Calculations on the dissociation of RhH₂Cl into RhHCl and H in the gas phase with PBE0-D3(BJ)//ωB97X-D3(BJ) (remark: not checked against measurements; a species has a lower, rearranged form) yield a BDE(0 K) of 2.61 eV.

With r2SCAN-D4//ωB97X-D3(BJ), we obtain for the gas-phase dissociation MgCl(SMe) → Mg(SMe) + Cl (remark: not checked against measurements) a BDE(0 K) of 4.72 eV.

Calculations on the gas-phase dissociation BMe2(NH3) → BMe(NH3) + CH3 with r2SCAN-D4//ωB97X-D3(BJ) (remark: not checked against measurements) yield a BDE(0 K) of 3.78 eV.

With B2GP-PLYP-D3(BJ)//ωB97X-D3(BJ), we obtain for the loss of one Rh atom from Rh(OAc) to give OAc in the gas phase (remark: not checked against measurements; a ground state's spin is unsure; an atom's spin-orbit lowering may be too small) a BDE(0 K) of 3.54 eV.

Calculations on the gas-phase dissociation SiMe(NC4H8) → SiMe + NC4H8 (ligand: pyrrolidino) with CCSD(T)//ωB97X-D3(BJ) (remark: not checked against measurements) yield a BDE(0 K) of 4.04 eV.

Calculations on the gas-phase dissociation pyrrole → C4H4N (SMILES C1=C[N]C=C1) + H with CCSD(T)//ωB97X-D3(BJ) (remark: not checked against measurements) yield a BDE(0 K) of 4.02 eV.

Calculations on the dissociation of CrO₃ into CrO₂ and O in the gas phase with PBE0-D3(BJ)//ωB97X-D3(BJ) (remark: not checked against measurements; the double hybrid and the other functionals disagree) yield a BDE(0 K) of 3.96 eV.

Calculations on the gas-phase dissociation Zr(SiH3)(OMe)3 → Zr(SiH3)(OMe)2 + OCH3 with r2SCAN-D4//ωB97X-D3(BJ) (remark: not checked against measurements) yield a BDE(0 K) of 4.93 eV.

Calculations on the gas-phase dissociation SiF2(OtBu) → SiF(OtBu) + F with r2SCAN-D4//ωB97X-D3(BJ) (remark: not checked against measurements) yield a BDE(0 K) of 4.80 eV.

With r2SCAN-D4//ωB97X-D3(BJ), we obtain for the gas-phase dissociation MeOCH2CH2OMe → CH3OCH2CH2OCH2 + H (parent molecule: 1,2-dimethoxyethane) (remark: not checked against measurements) a BDE(0 K) of 3.87 eV.

With r2SCAN-D4//ωB97X-D3(BJ), we obtain for the gas-phase dissociation RuO2(OH) → RuO(OH) + O (remark: not checked against measurements; a ground state's spin is unsure) a BDE(0 K) of 5.39 eV.

Calculations on the reaction Ir(SiH₃)(CO)(g) → Ir(CO)(g) + SiH₃(g) with ωB97M-V//ωB97X-D3(BJ) (remark: not checked against measurements; includes a large, rough spin-orbit shift) yield a BDE(0 K) of 2.71 eV.